Calculations on Sb(NMe2)3 adsorbed on α-cristobalite SiO2(101) with 4.9 single silanols per nm² (coverage 0.61 per nm², intact) with r2SCAN+rVV10 (remark: at best metastable, as a reacted form is lower in r2SCAN+rVV10) yield a smallest H-acceptor separation among surface-donated O-H···N hydrogen bonds of 1.70 Å, a largest change in Sb-N bond length on adsorption of 0.064 Å and a largest change in C-N bond length on adsorption of 0.025 Å.